Simulation summary

Crystal & System & Functional & Remark & Initial-state ΔBE(O 1s) vs. the O mean in the defect-free film [eV] & O 1s binding energy shift without final-state effects, relative to the same atom in the absence of the defect [eV] \\
\hline
low-density a-InGaZnO₄ model with ρ = 4.75 g·cm⁻³ & O atom (bonded to 2 In and 1 Ga; 3.93 Å from the defect) at an O vacancy holding one H (charge +1; as H on metal; the missing O was bonded to 1 In and 2 Ga; nearest metals In at 2.0 Å, Ga at 2.7 Å, Ga at 2.9 Å, Zn at 3.2 Å and Zn at 3.3 Å) & r2SCAN & not checked against measurements; a learned potential made the glass; includes a lasting rearrangement of the glass; without the cell's charged background, about 0.2 eV higher per unit of positive charge; with the core hole its sign may differ & -0.11 & 0.14 \\